According to r2SCAN+rVV10, FeB-type ZrGe(010) on fcc Cu(100), lattice match 2 has a separation work of 2.62 J m⁻², a minimum interfacial distance of 2.30 angstrom and a ΔΦ (ZrGe relative to Cu) of -1.12 eV.